When rhombohedral LiScPb₂O₆ (R3) is calculated with PBEsol, the C13 is 62.31 GPa, the C33 is 152.3 GPa, the C44 is 51.65 GPa and the Voigt-Reuss-Hill Poisson ratio ν_VRH is 0.285.
We ran PBEsol on Fe2NiAs (I-4) and found that its C13 is 133.7 GPa, its C33 is 273.6 GPa, its C44 is 65.42 GPa, its maximum spin magnetic moment on a single atom is 2.317 μB, its Voigt-Reuss-Hill Poisson ratio ν_VRH is 0.343 and its polycrystalline longitudinal sound velocity is 5.507 km s⁻¹.